| Compound | Symmetry | System | Theory | Result |
|---|---|---|---|---|
| Na2HgS2 | I4/mmm | - | PET-OMAD-S (machine-learned potential) | volume 25.6 Å³ per atom |
| Li3Tl | Fm-3m | +0.5% biaxial strain in the (111) plane | WC | density of states within about 0.2 eV of the Fermi level 0.393 states/eV per atom; mean Fermi velocity 8.433 10⁵ m/s |
| Ga2CO | I-42d | - | hybrid DFT (HSE06) | calculated band gap 2.63 eV |
| ZnInAlSe4 | I-4 | - | MS1 | formation energy -0.75 eV per atom |